Simulation summary

At the the study of a defect in HSE06 (on r2SCAN's structures) level, the Mg_{Li} defect in Sc2Li2B2TeO10 (space group No. 14) shows a dopant donor level below the CBM (HSE06) of 1.54 eV, an acceptor transition level of the defect above the valence band maximum (HSE06) of 3.78 eV and a HSE06 energy separation between the deepest defect level and the nearest band edge of 1.54 eV.

According to the study of a defect in HSE06 (with r2SCAN+rVV10's lattice and size correction), F on O's site in Y2P4O13 (space group C2/c) has a dopant donor level below the CBM (HSE06) of 3.74 eV, an acceptor transition level of the defect above the valence band maximum (HSE06) of 3.79 eV and a HSE06 energy separation between the deepest defect level and the nearest band edge of 3.74 eV.

According to the study of a defect in HSE06 (with r2SCAN+rVV10's lattice and size correction), the N_{C} defect in fluoranil (space group No. 14) has a dopant donor level below the CBM (HSE06) of 2.14 eV.